Calculated properties

Formula  System  Theory  Remark  ΔE_rxn (separated reactants → adsorbed products) [eV]  ΔE, separated reactants → separated products [eV]
aminated monoclinic HfO2(001) with 3.8 × 10¹⁴ cm⁻² bridging NH2 and 3.8 × 10¹⁴ cm⁻² bridging OH  reaction N-H* + MoO2Cl2 → N-MoO2Cl* + HCl at a full inhibitor layer of aniline (bound by aniline + NH2* → C6H6N* + NH3; 3.8 per nm²), less one molecule per cell,, simulation cell cross-section 1.06 nm²  optB88-vdW//r²SCAN+rVV10  not checked against measurements; the slab has a lower form  -0.95  -0.31